{"formula": "CeAg2Ga", "sg": "Fm-3m", "xc": "DFT (PBEsol)", "bulk modulus [GPa]": 89}
{"formula": "Cu5Ga", "sg": "Cmmm", "xc": "MACE-MPA-0 (machine-learned potential)", "bulk modulus [GPa]": 124}
{"formula": "Mg6Pd2Al", "sg": "P-3m1", "xc": "DFT (PBEsol)", "bulk modulus [GPa]": 64}
{"formula": "LiAgSe", "sg": "Cmme", "xc": "DFT (PBEsol)", "bulk modulus [GPa]": 35}
{"formula": "SrCa2O3", "sg": "Immm", "xc": "DFT (PBEsol)", "bulk modulus [GPa]": 88}
{"formula": "Ga5P3Sb2", "sg": "I-4m2", "xc": "PET-OMat-S (machine-learned potential)", "bulk modulus [GPa]": 59}
{"formula": "AgMn2TlTe4", "sg": "I-42m", "xc": "HISS", "bulk modulus [GPa]": 40}
{"formula": "Hf2Zr3VN6", "sg": "P-62m", "xc": "SevenNet-l3i5 (machine-learned potential)", "bulk modulus [GPa]": 222}
{"formula": "Fr2Rb6TeSe3", "sg": "Fmm2", "xc": "DFT (PBEsol)", "bulk modulus [GPa]": 14}
{"formula": "Ni6Cu2C", "sg": "Fm-3m", "xc": "PET-OMat-S (machine-learned potential)", "bulk modulus [GPa]": 198}
{"formula": "Sr2Sb2O2S3", "sg": "C2/m", "xc": "BEEF-vdW", "bulk modulus [GPa]": 43}
{"formula": "CdHgZn3S5", "sg": "Imm2", "xc": "Stillinger-Weber (force field)", "bulk modulus [GPa]": 76}
{"formula": "CsKCa2As2", "sg": "P4mm", "xc": "PET-OMAD-S+D3(BJ) (machine-learned potential)", "bulk modulus [GPa]": 25}
{"formula": "MgAg2SiSe4", "sg": "Pmn21", "xc": "DFT (PBEsol)", "bulk modulus [GPa]": 51}
{"formula": "BaCaSe2", "sg": "R-3m", "xc": "r2SCAN meta-GGA", "bulk modulus [GPa]": 44}
{"formula": "B2AsP", "sg": "Cm", "xc": "DFT (PBEsol)", "bulk modulus [GPa]": 155}
{"formula": "BeHg5Se4Te2", "sg": "P3m1", "xc": "PET-OMAD-S (machine-learned potential)", "bulk modulus [GPa]": 48}
{"formula": "Zr3Zn", "sg": "Pm-3m", "xc": "PET-OMat-S (machine-learned potential)", "bulk modulus [GPa]": 83}
{"formula": "InGa3AsSb3", "sg": "R3m", "xc": "HSE06 hybrid DFT", "bulk modulus [GPa]": 53}
{"formula": "SrZn2Bi2", "sg": "P-3m1", "xc": "PET-MAD-S 1.6 (machine-learned potential)", "bulk modulus [GPa]": 38}
{"formula": "Fe5Ga", "sg": "C2/m", "xc": "HSE06 hybrid DFT", "bulk modulus [GPa]": 136}
{"formula": "Zn2AlGaP2O2", "sg": "Pc", "xc": "MACE-MPA-0 (machine-learned potential)", "bulk modulus [GPa]": 97}
{"formula": "BaMgRh2N2", "sg": "P4/mmm", "xc": "HSE12s", "bulk modulus [GPa]": 100}
{"formula": "CsRbCaFI3", "sg": "Imm2", "xc": "PET-MAD-S 1.6 (machine-learned potential)", "bulk modulus [GPa]": 17}
{"formula": "CdHg2S3", "sg": "I-4m2", "xc": "Stillinger-Weber (force field)", "bulk modulus [GPa]": 66}
{"formula": "Sc3In2GaN6", "sg": "P-3m1", "xc": "DFT (PBEsol)", "bulk modulus [GPa]": 203}
{"formula": "Co4Ti3Ni", "sg": "Im-3m", "xc": "DFT (PBEsol)", "bulk modulus [GPa]": 207}
{"formula": "Mg2CdZnSe4", "sg": "Cm", "xc": "DFT (PBEsol)", "bulk modulus [GPa]": 52}
{"formula": "La4CuAu2Ge", "sg": "Pmm2", "xc": "MACE-MPA-0 (machine-learned potential)", "bulk modulus [GPa]": 50}
{"formula": "BiRhI6", "sg": "C2", "xc": "PET-MAD-S 1.6+D3(BJ) (machine-learned potential)", "bulk modulus [GPa]": 14}
{"formula": "CsRbSb2STe3", "sg": "P1", "xc": "PET-MAD-S 1.6 (machine-learned potential)", "bulk modulus [GPa]": 9}
{"formula": "YBiO4", "sg": "P2/c", "xc": "DFT (PBEsol)", "bulk modulus [GPa]": 132}